DFT results

Formula	Space group	Functional	Result
Au2HgSnSSe3	Cm, no. 8	PET-OMAD-S (machine-learned potential)	shear modulus (Hill average) 11.15 GPa; Young's modulus (Hill average) 30.19 GPa; Poisson's ratio (Hill average) 0.354; longitudinal speed of sound in a polycrystal 2.483 km/s; transverse speed of sound in a polycrystal 1.182 km/s; elastic Debye temperature 134.4 K
intermetallic Al2AuCu9	P-3m1, no. 164	MACE-MPA-0 (machine-learned potential)	shear modulus (Hill average) 42.34 GPa; Young's modulus (Hill average) 114.6 GPa; highest zone-centre vibration of the computed cell 278.5 cm⁻¹; energy of mixing from AuCu3 and AlCu3 in the Pm-3m structure 14.01 meV/atom; Poisson's ratio (Hill average) 0.353; longitudinal speed of sound in a polycrystal 4.602 km/s
InGa3As3Sb	Pm	optPBE-vdW	shear modulus (Hill average) 28.58 GPa; Young's modulus (Hill average) 71.88 GPa; Poisson's ratio (Hill average) 0.258; Vickers hardness (empirical estimate) 4.315 GPa; longitudinal speed of sound in a polycrystal 4.133 km/s; transverse speed of sound in a polycrystal 2.362 km/s
Mg4ZrSnO8 (magnesium zirconium tin oxide)	P2/m, no. 10	SOGGA	shear modulus (Hill average) 81.69 GPa; Young's modulus (Hill average) 205.6 GPa; highest zone-centre vibration of the computed cell 702.1 cm⁻¹; energy of mixing from Mg2ZrO4 and Mg2SnO4 in the Pbam structure 0.251 meV/atom; Poisson's ratio (Hill average) 0.258; longitudinal speed of sound in a polycrystal 7.384 km/s